Calculated properties

| crystal | symmetry | system | method | remark | result |
|---|---|---|---|---|---|
| GeS2 | P42/nmc | Re_Ge, 1 in 8 | r2SCAN+SOC | doubtful: the moment doesn't fit the electron count, so bands are partly filled on this k-mesh | total magnetization of the cell 0.838 μ_B; largest atomic spin magnetic moment 0.528 μ_B; maximum absolute m_orb over all atomic sites 0.219 μ_B |
| Ba3Ti2MnO9 | P-3m1 | neutral Mn-on-Ti antisite, 45-atom cell | r2SCAN0 | - | total magnetization of the cell 12 μ_B; largest atomic spin magnetic moment 2.788 μ_B |
| K2AgBi | Cmcm | Sn_Bi, 1 in 8 | HSE06 | - | total magnetization of the cell 1 μ_B; largest atomic spin magnetic moment 0.265 μ_B |
| SrPdF6 | R-3m | S_F, 1 in 24 | PBEsol | - | total magnetization of the cell 1 μ_B; largest atomic spin magnetic moment 0.565 μ_B |
| ScPS4 | - | Pb_Sc in a sheet, 1 in 6 | PBEsol | - | total magnetization of the cell 0.984 μ_B; largest atomic spin magnetic moment 0.116 μ_B |
| K3H2GeNO3 | P-1 | Ga substituting for Ge, 1 in 4 | r²SCAN | - | total magnetization of the cell 1 μ_B; largest atomic spin magnetic moment 0.469 μ_B |
| SiO2 | Ibam | Bi_Si (site 1 of 2), 1 in 12 | LDA | - | total magnetization of the cell 1 μ_B; largest atomic spin magnetic moment 0.229 μ_B |
| KMnSbCl6 | P312 | neutral Cu_i, 27-atom cell | PBEsol+U | - | total magnetization of the cell 14 μ_B; largest atomic spin magnetic moment 4.431 μ_B |
| WMo3S4Se4 | Imm2 | As_S (next to 2 Mo and 1 W), 12.5% As | r²SCAN | doubtful: the moment doesn't fit the electron count, so bands are partly filled on this k-mesh | total magnetization of the cell 0.653 μ_B; largest atomic spin magnetic moment 0.123 μ_B |
| YLu2ScO6 | R3 | neutral Lu vacancy (site 2 of 2), 30-atom cell | PBEsol | - | total magnetization of the cell 3 μ_B; largest atomic spin magnetic moment 0.450 μ_B |
| CoPdZnO4 | Imma | Al_Zn, 1 in 4 | HSE06 | - | total magnetization of the cell 7 μ_B; largest atomic spin magnetic moment 2.695 μ_B |
| Sn2F3Cl | P213 | Se_Cl, 1 in 4 | LDA | doubtful | total magnetization of the cell 0.250 μ_B; largest atomic spin magnetic moment 0.078 μ_B |
| Hf2Zr3CrN6 | P-3m1 | Mo substituting for Hf, 1 in 6 | r²SCAN | doubtful | total magnetization of the cell 7.432 μ_B |
| CaIrO3-type NaZnF3 | - | neutral Zn_Na, 30-atom cell | r²SCAN | - | total magnetization of the cell 0.926 μ_B; largest atomic spin magnetic moment 0.353 μ_B |
| M'-YTaO4 | - | Sr_Y, 1 in 4 | PBEsol | doubtful: the moment doesn't fit the electron count, so bands are partly filled on this k-mesh | total magnetization of the cell 0.801 μ_B; largest atomic spin magnetic moment 0.068 μ_B |
| CaMg2MnSe4 | Fmmm | As_Se (next to 1 Ca, 4 Mg and 1 Mn), 1 in 16 | r2SCAN+rVV10 | - | total magnetization of the cell 1 μ_B; largest atomic spin magnetic moment 4.466 μ_B |
| MgAgCl3 | R-3 | neutral V_Cl, 40-atom cell | PBEsol | - | total magnetization of the cell 1 μ_B; largest atomic spin magnetic moment 0.137 μ_B |
| Hf3Ni4As4 | Fmm2 | neutral V_Hf (site 1 of 2), 33-atom cell | r²SCAN | - | total magnetization of the cell 2.002 μ_B; largest atomic spin magnetic moment 0.473 μ_B |
| Cd5ZnSTe5 | P3m1 | In substituting for Cd (site 4 of 5), 1 in 15 | r2SCAN+D3(BJ) | doubtful: the moment doesn't fit the electron count, so bands are partly filled on this k-mesh | total magnetization of the cell 0.778 μ_B; largest atomic spin magnetic moment 0.204 μ_B |
| MnAl | Pm-3m | Zn_Al, 1 in 16 | r²SCAN | doubtful | total magnetization of the cell 52.17 μ_B |
| BaSi2 | Pnma | Mo substituting for Si (site 1 of 3), 1 in 16 | PBEsol+SOC | doubtful | total magnetization of the cell 1.974 μ_B |
| H4CoO2Br2 | C2/m | S_Br, 1 in 6 | LDA+U | - | total magnetization of the cell 8 μ_B; largest atomic spin magnetic moment 2.560 μ_B |
| LiNbO3-type ZnTiO3 | R3c | Mg_Ti, 25% Mg | vdW-DF-C09 | - | total magnetization of the cell 1.999 μ_B; largest atomic spin magnetic moment 0.371 μ_B |
| chalcopyrite CdGeAs2 | I-42d | Zr_Cd, 1 in 8 | mBEEF | - | total magnetization of the cell 1.926 μ_B; largest atomic spin magnetic moment 0.874 μ_B |
| Li4Sr3Ge2N6 | C2/m | neutral V_N (4-fold site), 45-atom cell | r2SCAN+D3(BJ)-ATM | - | total magnetization of the cell 1 μ_B |
| perovskite YTiO3 | Pnma | Pt substituting for Ti, 1 in 8 | r2SCAN+D3(BJ)-ATM | - | total magnetization of the cell 6 μ_B; largest atomic spin magnetic moment 0.671 μ_B |
| Ca3Fe3Si2SbO14 | P321 | neutral Si_Fe, 46-atom cell | r²SCAN | not the ground state | total magnetization of the cell 24 μ_B; largest atomic spin magnetic moment 3.839 μ_B |
| SrFeGa4 | Pmma | Si_Ga (4-fold site), 1 in 16 | r2SCAN+rVV10 | doubtful: a label or description may not fit the structure that was computed | total magnetization of the cell 5.731 μ_B |
| scheelite HfGeO4 | - | Au_Ge, 1 in 4 | MS0 | - | total magnetization of the cell 1 μ_B; largest atomic spin magnetic moment 0.374 μ_B |
| Mg2CrCo3S8 | R-3m | neutral Cr_Co, 28-atom cell | r²SCAN | not the ground state | total magnetization of the cell 9 μ_B; largest atomic spin magnetic moment 2.836 μ_B |
| Mg2C | Fm-3m | Se substituting for C, 1 in 16 | r2SCAN+rVV10 | doubtful: the moment doesn't fit the electron count, so bands are partly filled on this k-mesh | total magnetization of the cell 0.876 μ_B; largest atomic spin magnetic moment 0.007 μ_B |
| LiMnO2 | Fddd | Zn_Li, 1 in 8 | optPBE-vdW | - | total magnetization of the cell 1 μ_B; largest atomic spin magnetic moment 4.247 μ_B |